Simulation summary

With rigid-ion Morse (force field), we obtain for orthorhombic ordered Mg0.4Zn0.6O (Imm2) ((010) plane strained biaxially by -3%) an average volume per atom of 11.5 Å3/atom. Calculations on BaAl2HfO6 (I-42m) with DFT (PBEsol) yield a calculated density of 7.235 g cm⁻³, a mean nearest-neighbor separation of 2.016 angstrom, a lattice parameter a of 5.310 angstrom and a c lattice constant of 7.581 angstrom. Calculations on orthorhombic W2CrO9 (Cmmm) with DFT (PBE) yield a DOS within ~0.4 eV of EF of 0.406 states/eV per atom. With MS2, we obtain for tetragonal IrO2 (P4_2/mnm) a DOS within ~0.2 eV of EF of 0.494 states/eV per atom. Calculations on trigonal PdNiBi2 (P-3m1) with vdW-DF-C09 yield an average volume per atom of 21.0 Å3/atom. With GFN1-xTB (tight binding), we obtain for orthorhombic ordered Ge0.25Si0.75 (Pmn2_1) ((001) plane strained biaxially by +0.75%) a hole effective mass (harmonic mean over directions) of 0.259 m_0, a strain energy Es of 0.980 meV per atom and a half-trace of the in-plane stress tensor (compression negative) of 0.919 GPa. With DFT (PBEsol), we obtain for cubic Zr4Co7Ge6 (Im-3m) ((001) plane strained biaxially by -1.6%) a DOS within ~0.4 eV of EF of 0.479 states/eV per atom, a strain energy Es of 7.740 meV per atom and a half-trace of the in-plane stress tensor (compression negative) of -5.757 GPa. With B3PW91, we obtain for orthorhombic ordered Sc0.5In0.5N (Pmn2_1) (+0.8% [001] uniaxial strain) a computed minimum direct band gap of 2.889 eV.